Calculations on MnHg2Cs3Cl9 (R-3m) with r2SCAN+rVV10 yield a magnetic moment of 0.00 μB per atom.

With r²SCAN, we obtain for the (0 0 1) surface of orthorhombic CuS a r²SCAN adsorption energy E_ads of molecularly adsorbed H2O of -0.24 eV.

Calculations on Cu2Rh (P-3m1) with r²SCAN yield a ρ of 10.25 g/cm3, a signed distance to the hull of all other phases (positive above) of 34 meV per atom, an E_coh of 4.38 eV per atom and a DOS at EF of 0.54 per eV per atom.

With r²SCAN, we obtain for Zn2MgAs2 (P-3m1) a theoretical energy band gap of 0.49 eV.

As measured, HoFeO3 (Pnma) has a density of 7.96 g/cm³ (orthorhombic perovskite). With r2SCAN+rVV10, we obtain for HoFeO3 (Pnma) a ρ of 8.12 g/cm3 and a signed distance to the hull of all other phases (positive above) of -18 meV per atom.

Calculations on RuTi8La7Sb8O48 (C2) with GGA-PBEsol yield a theoretical energy band gap of 0.35 eV.

Measurements on Ge (Fd-3m) find a surface energy of 1.06 J/m² ({111} implied). Calculations on the (1 1 0) surface of Ge with r2SCAN+rVV10 yield a specific surface energy of 1.35 J m-2.

With r2SCAN+rVV10, we obtain for the (11-20) surface of LiGeSbSe3 (P3m1) (atoms: as cut) a semilocal ionization energy of 4.85 eV and an electron affinity (semilocal DFT) of 4.07 eV.

With r²SCAN, we obtain for ZrMnFe (Amm2) a lowest E_f (antisite pair) of -0.07 eV.

With a calculation of effective masses (r2SCAN on HSE06's structure, without spin-orbit coupling), we obtain for SnTiO4 (Cmmm) a splitting between the spin-up and spin-down valence band maxima of 0.00 eV.

With r2SCAN+rVV10, we obtain for In4CdCu (I422) an E_f of 0.04 eV per atom.

Calculations on ScSF (Pmmn) with DD-r2SCANH yield a theoretical energy band gap of 3.36 eV.